Calculations on orthorhombic aluminum oxide hydroxide (Pmn21) with r2SCAN yield a magnetization M of 0.00 μB per atom.
With r2SCAN, we obtain for cubic Tm15Co16Ni17 (F-43m) (remark: 4f moments left out) a magnetization M of 0.44 μB per atom.
Calculations on monoclinic BaLu2Hf4S12 (C2/m) with r2SCAN+rVV10 yield a magnetization M of 0.00 μB per atom.
With r2SCAN+rVV10, we obtain for orthorhombic CaAgSF (Ibam) a magnetization M of 0.00 μB per atom.